Calculated properties

crystal; theory; remark; result
fluorine incorporated in place of oxygen in the amorphous In₂O₃ network; HISS; "a learned potential made the glass; not checked against measurements; some sites trap no further electrons; some of its traps are shallow in r2SCAN, and may ionise in a larger cell"; standard deviation over sites of the transition level (+1/-1) 0.46 eV
F on O's site in amorphous In-Zn oxide (In:Zn = 1:3); r²SCAN; "a learned potential made the glass; not checked against measurements; some sites trap no further electrons; some of its traps are shallow in r2SCAN, and may ionise in a larger cell"; standard deviation over sites of the transition level (+1/-1) 0.49 eV
substitutional N on the O site in amorphous In-Zn-O (In:Zn = 5:1); HSE; "a learned potential made the glass; not checked against measurements, and a related check on crystals missed; a single hole may be bound too weakly"; "standard deviation over sites of the transition level (+1/0) 0.37 eV; standard deviation over sites of the transition level (0/-1) 0.42 eV; standard deviation over sites of the transition level above valence band (+1/0) 0.43 eV; standard deviation over sites of the transition level above valence band (0/-1) 0.47 eV"
interstitial O in a-InGaZnO₄ at a reduced density of 5.24 g/cm³; r²SCAN; "a learned potential made the glass; not checked against measurements, and a related check on crystals missed"; "standard deviation over sites of the transition level (0/-2) 0.18 eV; standard deviation over sites of the transition level above valence band (0/-2) 0.19 eV"
N on O's site in amorphous In-Ga-Zn oxide (In:Ga:Zn = 4:2:3); r²SCAN; "a learned potential made the glass; not checked against measurements, and a related check on crystals missed"; "standard deviation over sites of the transition level (+1/-1) 0.18 eV; standard deviation over sites of the transition level above valence band (+1/-1) 0.20 eV"
H interstitial in amorphous Ga-Zn-O (Ga:Zn = 1:1); HSE06 (relaxed in HSE06); "a learned potential made the glass; not checked against measurements; the RPA puts such levels lower in energy"; standard deviation over sites of the transition level (+1/-1, counting only the hydride at -1) 0.18 eV
an O vacancy in amorphous In-Ga-Zn oxide (In:Ga:Zn = 1:1:2); HSE06 (relaxed in HSE06); "a learned potential made the glass; not checked against measurements; the RPA puts such levels lower in energy; some of its traps are shallow in r2SCAN, and may ionise in a larger cell"; "standard deviation over sites of the transition level (+2/0) 0.28 eV; standard deviation over sites of the transition level (+2/0, after any downhill hop at each charge) 0.35 eV; standard deviation over sites of the transition level (+2/0, with both charges kept at one site) 0.26 eV"
one F atom replacing one O atom in amorphous In-Ga-Zn oxide (In:Ga:Zn atomic ratio 2:1:3); r²SCAN; "a learned potential made the glass; not checked against measurements; some of its traps are shallow in r2SCAN, and may ionise in a larger cell"; standard deviation over sites of the transition level (+1/-1) 0.31 eV
one F atom replacing one O atom in amorphous In-Ga-Zn oxide (In:Ga:Zn atomic ratio 2:1:1); DD-PBE0; "a learned potential made the glass; not checked against measurements; some sites trap no further electrons; some of its traps are shallow in r2SCAN, and may ionise in a larger cell"; standard deviation over sites of the transition level (+1/-1) 0.37 eV
O vacancy holding one H in amorphous Ga-Zn oxide (Ga:Zn = 1:2); HSE06 (relaxed in HSE06); "a learned potential made the glass; not checked against measurements; the RPA puts such levels lower in energy; some of its traps are shallow in r2SCAN, and may ionise in a larger cell"; "standard deviation over sites of the transition level (+1/-1) 0.21 eV; standard deviation over sites of the transition level (+1/-1, after any downhill hop at each charge) 0.29 eV"
one N atom replacing one O atom in amorphous In-Ga-Zn oxide (In:Ga:Zn atomic ratio 1:2:1); HISS; "a learned potential made the glass; not checked against measurements, and a related check on crystals missed; a single hole may be bound too weakly"; "standard deviation over sites of the transition level (+1/0) 0.62 eV; standard deviation over sites of the transition level (0/-1) 0.44 eV; standard deviation over sites of the transition level above valence band (+1/0) 0.61 eV; standard deviation over sites of the transition level above valence band (0/-1) 0.47 eV"
O vacancy occupied by two H in amorphous Ga-Zn oxide with Ga:Zn = 1:5; HSE06 (relaxed in HSE06); "a learned potential made the glass; not checked against measurements; the RPA puts such levels lower in energy"; "standard deviation over sites of the transition level (+2/0) 0.36 eV; standard deviation over sites of the transition level (+2/0, after any downhill hop at each charge) 0.36 eV"
H interstitial in amorphous In-Ga-O (In:Ga = 1:2); r²SCAN; "a learned potential made the glass; not checked against measurements; the RPA puts such levels lower in energy"; standard deviation over sites of the transition level (+1/-1, counting only the hydride at -1) 0.19 eV
interstitial O in amorphous In-Ga-Zn-O with an In:Ga:Zn atomic ratio of 3:2:1; HSE; "a learned potential made the glass; not checked against measurements, and a related check on crystals missed"; "standard deviation over sites of the transition level (0/-2) 0.16 eV; standard deviation over sites of the transition level above valence band (0/-2) 0.18 eV"
O vacancy holding two H in amorphous In-Ga-Zn oxide (In:Ga:Zn = 1:3:6); HSE; "a learned potential made the glass; not checked against measurements; the RPA puts such levels lower in energy"; "standard deviation over sites of the transition level (+2/0) 0.17 eV; standard deviation over sites of the transition level (+2/0, after any downhill hop at each charge) 0.14 eV"
H interstitial in amorphous In-Zn-O (In:Zn = 1:5); HSE; "a learned potential made the glass; not checked against measurements; the RPA puts such levels lower in energy; some of its traps are shallow in r2SCAN, and may ionise in a larger cell"; "standard deviation over sites of the transition level (+1/-1) 0.21 eV; standard deviation over sites of the transition level (+1/-1, after any downhill hop at each charge) 0.26 eV"